Calculated properties

Ag3Au3Ge10P12 (R3m), temperature: 300 by r2SCAN+rVV10 => c-axis lattice thermal conductivity at room temperature from the Boltzmann transport equation with r2SCAN 0.70 W/(m·K)